{"formula": "RhTe(10-10) [P6_3/mmc] on top of CuAlSe2(110) [I-42d]", "xc": "r2SCAN+rVV10 with HSE06 band edges", "remark": "this method failed a lab check: a barrier's change between two metals on one substrate", "electron barrier [eV]": 1.24, "hole barrier [eV]": 1.07}
{"formula": "crystalline RuTa on amorphous HfO2", "xc": "r2SCAN", "remark": "a learned potential made the glass; this method failed its lab check", "effective work function [eV]": 3.987}
{"formula": "In(001) [I4/mmm] on top of ZrO2(001) [P4_2/nmc]", "xc": "r2SCAN+rVV10 with HSE06 band edges", "remark": "this method failed a lab check: a barrier's change between two metals on one substrate", "electron barrier [eV]": 0.94, "hole barrier [eV]": 4.76}
{"formula": "P42/nmc HfO2(001) on I-4 Cu2ZnSnSe4(001)", "xc": "r2SCAN+rVV10 with HSE06 band edges", "valence offset (film less substrate) [eV]": -3.81, "conduction offset (film less substrate) [eV]": 1.73}
{"formula": "I-42d AgInS2(103) on I-42d CuGaSe2(103), fit 3", "xc": "r2SCAN+rVV10", "work of separation [J/m²]": 1.63, "shortest distance across [Å]": 2.25, "interface dipole [eV]": 0.53}
{"formula": "TaN(100) [Fm-3m]/Zn2V2O7(021) [C2/m]", "xc": "r2SCAN+rVV10", "remark": "this method failed a lab check: work of separation", "work of separation [J/m²]": 1.99}
{"formula": "Pd(111)/CdF2(110) (fluorite type)", "xc": "r2SCAN+rVV10 with HSE06 band edges", "electron barrier [eV]": 1.44}
{"formula": "R3c LiNbO3(11-20) on P21/m ZrSe3(001)", "xc": "r2SCAN+rVV10", "work of separation [J/m²]": 0.29, "shortest distance across [Å]": 3.00, "interface dipole [eV]": 0.72}